Task: estimate the RPBE result for germanium-II (remark: doubtful: it includes the strain energy of another functional's geometry).
Answer: ΔE vs. the cubic diamond phase 268.8 meV per atom

Q: What does vdW-DF2 give for Si in Ia-3?
A: The ΔE vs. the cubic diamond phase is 226.0 meV per atom.

Task: estimate the PBEsol result for carbon in R-3 (remark: doubtful: it includes the strain energy of another functional's geometry).
Answer: ΔE vs. the cubic diamond phase 797.6 meV per atom

Task: estimate the MACE-MPA-0 (machine-learned potential) result for tin in Ia-3.
Answer: ΔE vs. the cubic diamond phase 30.02 meV per atom